First-principles data

According to rev-vdW-DF2, a 5-layer stack of BN in Ab Bc Ab Bc Cb stacking (sites lettered from the bottom, anions in capitals) (remark: not checked against measurements; this method probably binds layers somewhat too strongly) has a binding energy per interface between layers of 21.27 meV/Å^2. At the optB86b-vdW level, a 6-layer stack of InSe in AbbA BccB AbbA BccB AbbA BccB stacking (stacking listed bottom to top, anions in uppercase) (remark: not checked against measurements; sensitive to the choice of valence shells) shows a binding energy per interface between layers of 18.84 meV/Å^2. According to rev-vdW-DF2, a 4-layer MoS2 nanosheet in an AbA-BcB-CaC-BcB arrangement (stacking listed bottom to top, anions in uppercase) (remark: not checked against measurements; this method probably binds layers somewhat too strongly) has a binding energy per interface between layers of 22.66 meV/Å^2. At the rev-vdW-DF2 level, the ML GaSe/ML Ga2Se3 vdW heterostructure (Ga2Se3 in the polar α-In2Se3 phase) ((1×1)/(1×1) cell, lattice mismatch taken up by the polar layer, its dipole and fourfold-coordinated side facing GaSe) (remark: not checked against measurements; sensitive to the choice of valence shells) shows an interlayer adhesion energy of 15.94 meV/Å^2 and an interlayer distance between facing atomic planes of 3.180 Å.